DFT results

Task: estimate the r2SCAN+rVV10 with HSE06 band edges result for Nb2Se(100) on top of AlGaN2(010) [wurtzite (10-10)] (remark: this method failed a lab check: a barrier's change between two metals on one substrate).
Answer: electron barrier 2.17 eV and hole barrier 2.22 eV

Task: estimate the r2SCAN result for Sc2HfInB4 (scandium hafnium indium boride) (space group P-6m2, No. 187).
Answer: net magnetic moment 0.00 μB/atom

Task: estimate the HSE06+SOC result for an In0.625Al0.25Ga0.125As/In0.625Al0.375As0.1875P0.8125 heterostructure on InP(001).
Answer: electron barrier from the first layer into the second 0.518 eV, hole barrier from the first layer into the second 0.346 eV, calculated first layer's gap 0.924 eV and calculated second layer's gap 1.79 eV

Q: What does r2SCAN+rVV10 give for YZn(110) on AlGaN2(100) [wurtzite (11-20)] (remark: this method failed a lab check: work of separation)?
A: The work of separation is 2.27 J/m².

Task: estimate the r2SCAN+rVV10 result for LiBr(100) on InGaP2(001) [zincblende (100)], fit 2.
Answer: work of separation 0.537 J/m², shortest distance across 2.62 Å and interface dipole -0.522 eV

Q: What does r2SCAN+rVV10 give for CaO2H2(0001) on MgB7(001)?
A: The work of separation is 0.696 J/m², the shortest distance across is 2.06 Å and the interface dipole is -3.19 eV.

Task: estimate the r2SCAN result for Lu2Hf4Ga3C3 (space group Cmcm).
Answer: formation energy -0.81 eV/atom

Q: What does r2SCAN+rVV10 with HSE06 band edges give for RhSi(110) on top of SrSnO3(001) (remark: this method failed a lab check: a barrier's change between two metals on one substrate)?
A: The electron barrier is 0.135 eV and the hole barrier is 3.44 eV.

Q: What does r2SCAN+rVV10 with HSE06 band edges give for SiO2(101) (P41212)/GaS(0001)?
A: The valence offset (film less substrate) is -2.64 eV and the conduction offset (film less substrate) is 2.63 eV.

Q: What does HSE06+SOC give for an In0.375Ga0.625As0.8125Sb0.1875/Al0.5625Ga0.4375As0.25Sb0.75 heterostructure on Al0.5625Ga0.4375As0.25Sb0.75(001)?
A: The electron barrier from the first layer into the second is 1.08 eV, the hole barrier from the first layer into the second is 0.00668 eV, the calculated first layer's gap is 0.249 eV and the calculated second layer's gap is 1.34 eV.

Q: What does r2SCAN+rVV10 give for KF(100) on SrMnO3(100)?
A: The work of separation is 1.98 J/m², the shortest distance across is 1.98 Å and the interface dipole is -3.10 eV.

Q: What does r2SCAN+rVV10 with HSE06 band edges give for BaF2(111)/SnO(001)?
A: The valence offset (film less substrate) is -4.46 eV and the conduction offset (film less substrate) is 4.14 eV.

Task: estimate the r2SCAN+rVV10 result for NdMg2(110) on BeS(110) (remark: this method failed a lab check: work of separation).
Answer: work of separation 1.07 J/m²

Task: estimate the r2SCAN result for Ta2Ni3Ge (tantalum nickel germanide) (space group P63/mmc, No. 194).
Answer: formation energy -0.36 eV/atom

Q: What does r2SCAN+rVV10 with HSE06 band edges give for Pm-3m RbCaF3(100) on P63/m LaBr3(11-20)?
A: The valence offset (film less substrate) is -0.485 eV and the conduction offset (film less substrate) is 3.83 eV.

Q: What does r2SCAN+rVV10 give for HfB12(110) on GaP(110)?
A: The shortest distance across is 1.88 Å and the interface dipole is -0.117 eV.

Q: What does r2SCAN+rVV10 with HSE06 band edges give for ZrS3(001)/Sr3P2O8(01-12)?
A: The valence offset (film less substrate) is 0.379 eV and the conduction offset (film less substrate) is -5.19 eV.

Q: What does r2SCAN+rVV10 give for Rb2Te(111) on tetragonal HfO2(101)?
A: The work of separation is 0.436 J/m², the shortest distance across is 2.90 Å and the interface dipole is -2.22 eV.

Task: estimate the r2SCAN+rVV10 result for KCl(110) on GaP(110).
Answer: work of separation 0.297 J/m², shortest distance across 2.31 Å and interface dipole -1.20 eV

Q: What does r2SCAN+rVV10 give for K2Te(111) on AuBr(001)?
A: The work of separation is 0.220 J/m², the shortest distance across is 3.23 Å and the interface dipole is -0.845 eV.

Q: What does r2SCAN+rVV10 give for BaF2(111) on La3TaO7(110), fit 2?
A: The work of separation is 0.642 J/m², the shortest distance across is 2.44 Å and the interface dipole is -0.541 eV.

Task: estimate the r2SCAN+rVV10 result for the BiOI/TeO2 vdW heterojunction.
Answer: binding energy 12.7 meV/Å², spacing 3.29 Å and interface dipole -0.0289 eV

Task: estimate the r2SCAN+rVV10 with HSE06 band edges result for GaS(0001)/PtS(100).
Answer: valence offset (film less substrate) -1.47 eV and conduction offset (film less substrate) -0.758 eV

Q: What does r2SCAN give for the PtTi/a-HfSiO4 interface (remark: a learned potential made the glass; this method failed a lab check: effective work function on HfO₂)?
A: The effective work function is 4.04 eV.